Calculated properties

crystal	symmetry	method	result
rammelsbergite (NiAs2)	Pnnm	r2SCAN	absolute value of the nuclear quadrupole coupling constant of arsenic 52.9 MHz; highest As NQR frequency 27.1 MHz
rhombohedral CsLiB2Br8	R-3	r2SCAN with spin–orbit coupling	SOC-induced valence-band spin splitting 0.00 meV; VB spin-splitting coefficient α 0.00 eV Å; conduction-band spin splitting 0.00 meV; conduction-band spin-splitting coefficient α 0.00 eV Å